DFT results

Within r2SCAN+rVV10 with HSE06 band edges, interstitial Ni (Ni_i) in B3 AlSb (growth conditions chosen to minimise the dopant's formation energy, Ni chemical potential -0.86 eV referenced to the element) (remark: a lower state may be missing; not checked against measurements) is found to have a formation energy at the VBM for charge state +1 of 1.78 eV, a formation energy at the VBM for charge state 0 of 2.07 eV, a formation energy at the VBM for charge state -1 of 3.82 eV, a formation energy at the VBM for charge state -2 of 5.19 eV and a defect formation energy at mid-gap of 2.07 eV. Zr on Ga's site in zinc-blende GaAs [F-43m] (in the growth that favours it most, with chemical potentials relative to the elements of -1.85 eV for Zr and -0.08 eV for Ga) was studied in r2SCAN with HSE06 band edges (remark: not checked against measurements), where its formation energy at the VBM for charge state +1 equals 1.60 eV, its formation energy at the VBM for charge state 0 equals 2.66 eV, its formation energy at the VBM for charge state -1 equals 4.25 eV and its defect formation energy at mid-gap equals 2.28 eV. Interstitial Pd (Pd_i) in A-La2O3 (growth conditions chosen to minimise the dopant's formation energy, Pd chemical potential 0 eV referenced to the element) was studied in r2SCAN with HSE06 band edges (remark: a lower state may be missing; not checked against measurements), where its formation energy at the VBM for charge state +3 equals -2.48 eV, its formation energy at the VBM for charge state +2 equals -1.28 eV, its formation energy at the VBM for charge state +1 equals 0.86 eV, its formation energy at the VBM for charge state 0 equals 3.54 eV and its defect formation energy at mid-gap equals 3.51 eV. Within hybrid DFT (HSE06), K on Mo's site in 2H-MoS2 [P63/mmc] (with the pure elements as reservoirs) (remark: not converged with the cell's size; a hybrid suits this metal reservoir poorly; not checked against measurements) is found to have a formation energy at the VBM for charge state 0 of 8.13 eV and a formation energy at the VBM for charge state -1 of 8.41 eV. Within r2SCAN with HSE06 band edges, an In atom occupying a Ti lattice site (In_Ti) in anatase TiO2 [#141] (best-case growth conditions for incorporation, μ_In = -2.98 eV and μ_Ti = -7.8 eV with the elemental standard states as zero) (remark: not checked against measurements) is found to have a formation energy at the VBM for charge state 0 of 2.49 eV, a formation energy at the VBM for charge state -1 of 3.34 eV and a defect formation energy at mid-gap of 1.52 eV. Within r2SCAN with HSE06 band edges, a Gd atom occupying a Zr lattice site (Gd_Zr) in HfZrO4 [#65] (best-case growth conditions for incorporation, μ_Gd = -7.92 eV and μ_Zr = -9.04 eV with the elemental standard states as zero) (remark: the host itself is unstable; the chemical potentials are unsure; the guest's 4f shell is frozen; not checked against measurements) is found to have a formation energy at the VBM for charge state +1 of 2.35 eV, a formation energy at the VBM for charge state -1 of 2.75 eV and a defect formation energy at mid-gap of 0.10 eV. Interstitial Ar (Ar_i) in rhombohedral BaTiO3 (growth conditions chosen to minimise the dopant's formation energy, Ar chemical potential 0 eV referenced to the element) was studied in r2SCAN with HSE06 band edges (remark: a lower state may be missing; an unsure finite-size correction; not checked against measurements), where its formation energy at the VBM for charge state +4 equals 2.28 eV. A Sn atom occupying a P lattice site (Sn_P) in ZB InP (best-case growth conditions for incorporation, μ_Sn = 0 eV and μ_P = -0.71 eV with the elemental standard states as zero) was studied in r2SCAN+rVV10 with HSE06 band edges + a polaron self-interaction correction (remark: not checked against measurements), where its formation energy at the VBM for charge state 0 equals 1.40 eV. Interstitial W (W_i) in wurtzite CdS (growth conditions chosen to minimise the dopant's formation energy, W chemical potential 0 eV referenced to the element) was studied in r2SCAN+rVV10 with HSE06 band edges (remark: a lower state may be missing; an unsure finite-size correction; not checked against measurements), where its formation energy at the VBM for charge state +5 equals 1.07 eV, its formation energy at the VBM for charge state +4 equals 0.88 eV, its formation energy at the VBM for charge state +3 equals 0.54 eV and its defect formation energy at mid-gap equals 3.88 eV. Interstitial Fe (Fe_i) in tetragonal HfO2 (μi = μi(pure element) for every species) was studied in hybrid DFT (HSE06) (remark: a lower state may be missing; an unsure finite-size correction; a hybrid suits this metal reservoir poorly; not checked against measurements), where its formation energy at the VBM for charge state +6 equals -12.28 eV. Within r2SCAN+rVV10 with HSE06 band edges + a hydrogenic model with r2SCAN's band mass, Nb on Sn's site in alpha-SnO [P4/nmm] (in the growth that favours it most, with chemical potentials relative to the elements of -3.07 eV for Nb and 0 eV for Sn) (remark: an unsure finite-size correction; not checked against measurements) is found to have a formation energy at the VBM for charge state 0 of 3.22 eV. Within r2SCAN with HSE06 band edges, interstitial Ru (Ru_i) in rutile SnO2 [#136] (growth conditions chosen to minimise the dopant's formation energy, Ru chemical potential 0 eV referenced to the element) (remark: a lower state may be missing; not checked against measurements) is found to have a formation energy at the VBM for charge state +2 of -1.07 eV.